Calculated properties

barium scandium titanium oxide (Ba₄Sc₂Ti₂O₁₁) [P4/mmm] was studied in r2SCAN, where its calculated density equals 5.64 g/cc, its signed distance to the hull of all other phases (positive above) equals 56 meV per atom and its cohesive energy of the solid equals 6.38 eV/atom.
The (20-25) surface of LiAl2TaO6 [R3] was studied in r2SCAN, where its surface formation energy equals 1.7 J/m2.